DFT results

InHfN2 (space group No. 166) / r2SCAN / formation energy from the elements -0.82 eV/atom
YAuTe2 (space group P3m1) / HSE06 / theoretical energy band gap 1.24 eV